{"compound": "rhombohedral ScGaAl₂N₄", "space_group": "R3m, No. 160", "system": "under biaxial strain of +0.75% in the (0001) plane", "method": "PET-OMAD-S+D3(BJ) (machine-learned potential)", "mean atomic volume [A^3/atom]": 11.5}
{"compound": "rhombohedral Ba₄N₂HBr", "space_group": "R-3m, No. 166", "method": "DFT (r2SCAN)", "mean atomic volume [A^3/atom]": 26.7}
{"compound": "monoclinic Tl₂Ga₂S₂TeSe", "space_group": "Pm, No. 6", "method": "hybrid DFT (HSE06)", "calculated band gap [eV]": 0.84}
{"compound": "trigonal Zr₃TiBi₂Sb₂", "space_group": "P3m1, No. 156", "method": "hybrid DFT (HSE06)", "bulk modulus K [GPa]": 97}
{"compound": "monoclinic LiCuGa₂Se₂S₂", "space_group": "C2, No. 5", "system": "under biaxial strain of +1.2% in the (010) plane", "method": "hybrid DFT (HSE06)", "mean atomic volume [A^3/atom]": 21.2}
{"compound": "cubic TiMo₂Mn", "space_group": "F-43m, No. 216", "method": "hybrid DFT (HSE06)", "calculated band gap [eV]": 0.00}
{"compound": "rhombohedral BaZn", "space_group": "R-3m, No. 166", "method": "DFT (LDA)", "D(E) averaged from about 0.4 eV below to about 0.4 eV above EF [states/eV per atom]": 1.045}
{"compound": "BaMoF6", "space_group": "R-3", "method": "DFT-PBEsol", "C13 [GPa]": 25.34, "C33 [GPa]": 34.62, "C44 [GPa]": 30.60, "highest spin moment of any atom [μ_B]": 1.232, "VRH Poisson's ratio": 0.293, "longitudinal wave speed cL in a polycrystal [km s⁻¹]": 3.775}
{"compound": "TaV3Sn4", "space_group": "Amm2", "method": "DFT-PBEsol", "D(E) averaged from about 0.4 eV below to about 0.4 eV above EF [states/eV per atom]": 0.763, "shear modulus (VRH average) [GPa]": 52.96, "E_VRH [GPa]": 137.3, "highest Gamma-point phonon wavenumber of the calculated cell [1/cm]": 269.0, "alloy formation enthalpy from the I4/mmm parent compounds VSn and TaSn [meV per atom]": 23.24, "VRH Poisson's ratio": 0.296}
{"compound": "rutile stannic oxide", "system": "under biaxial strain of -1% in the (110) plane", "method": "PET-OMat-S+D3(BJ) (machine-learned potential)", "strain-induced change in total energy [meV per atom]": 3.883, "half-trace of the in-plane stress tensor (compression negative) [GPa]": -5.113}
{"compound": "Zn6S3Se2Te", "space_group": "P3m1", "system": "-0.75% biaxial strain in the (0001) plane", "method": "DFT-PBEsol", "remark": "without LO-TO splitting", "highest Γ-point phonon frequency [1/cm]": 330}
{"compound": "rhombohedral HgCd₅S₄Te₂", "space_group": "R3, No. 146", "method": "DFT-PBEsol", "lowest ω_opt(Γ) (< 0 if imaginary) [1/cm]": 30.11}